{"formula": "NdRh2Cd", "sg": "Pmma", "xc": "DFT-r2SCAN", "remark": "without LO-TO splitting", "highest zone-center phonon [cm⁻¹]": 222}